Simulation summary

Compound & Space group & Theory & Second-order elastic constant C44 [GPa] & Poisson's ratio (Voigt–Reuss–Hill average) & Longitudinal sound speed in the polycrystalline material [km/s] & Transverse elastic wave velocity in the polycrystal [km/s] & Debye temperature ΘD from the average sound velocity [K] \\
\hline
ScC3O6H3 & R3m & MACE-MPA-0 (machine-learned potential) & 37.17 & 0.259 & 6.635 & 3.785 & 599.9 \\